Simulation summary

Ag$_{9}$InSn$_{2}$ (P$\bar{6}$m2), +1.2% (11$\bar{2}$0) biaxial strain; PET-OMat-S (machine-learned potential); ΔE vs. the undeformed cell: 1.321 meV/atom; average in-plane stress (tensile positive): 0.939 GPa
Sc$_{2}$BiAlO$_{6}$ (R3), [11$\bar{2}$0]–[0001] shear strain: +2.25%; PET-OMat-S+D3(BJ) (machine-learned potential); ΔE vs. the undeformed cell: 1.398 meV/atom; σ$_{shear}$: 1.643 GPa
CaZnFe$_{4}$O$_{8}$ (R3m), under uniaxial strain of -4.5% in the [1$\bar{1}$00] direction, other dimensions fixed; SevenNet-0 (machine-learned potential); ΔE vs. the undeformed cell: 16.37 meV/atom; σ$_{uniaxial}$ (tensile > 0): -9.868 GPa
Y$_{2}$Sc$_{2}$AlInN$_{6}$ (P2/m), -4.5% (001) biaxial strain; PET-OMAD-S+D3(BJ) (machine-learned potential); ΔE vs. the undeformed cell: 70.49 meV/atom; average in-plane stress (tensile positive): -23.14 GPa
Ta5NbN6 (Cm), +3% uniaxial strain along [100], other dimensions held; GGA-PBEsol; ΔE vs. the undeformed cell: 16.52 meV/atom; σ$_{uniaxial}$ (tensile > 0): 15.20 GPa
ordered Ga$_{0.5}$Al$_{0.5}$As (P3m1), (0001)-plane biaxial strain: -2.4%, cell clamped out of plane; PBE+D3(BJ); ΔE vs. the undeformed cell: 15.71 meV/atom; average in-plane stress (tensile positive): -4.742 GPa
PZT 50/50 (Pb$_{2}$ZrTiO$_{6}$) (Imm2), [010]–[001] shear strain: +3%; PET-OMat-S+D3(BJ) (machine-learned potential); ΔE vs. the undeformed cell: 1.597 meV/atom; σ$_{shear}$: 1.506 GPa
Ge2BiSb3Te8 (Pm), +1.5% biaxial strain in the (001) plane, other dimensions held; rev-vdW-DF2; ΔE vs. the undeformed cell: 3.960 meV/atom; average in-plane stress (tensile positive): 1.323 GPa